Simulation summary

[PBE] ordered Sn0.25Si0.75O2 [C2, No. 5]: m_e* = 0.76 m0
[r2SCAN] Al3 B5 N8 [Pmm2, No. 25], at 1.5 GPa: m_e* = 0.77 m0